| crystal | symmetry | case | method | strain energy per atom [meV/atom] | uniaxial stress (tension positive) [GPa] |
|---|---|---|---|---|---|
| F1 P1 Sb1 Tl1 | #160 | +1.5% axial strain along [1-100] at fixed cross-section | rev-vdW-DF2 | 0.874 | 1.058 |